{"formula": "Ag2CdGeSe3Te", "sg": "Cm", "case": "(010)-plane biaxial strain: -0.8%", "xc": "PET-OMat-S (machine-learned potential)", "remark": "without LO-TO splitting", "top optical phonon [cm⁻¹]": 242}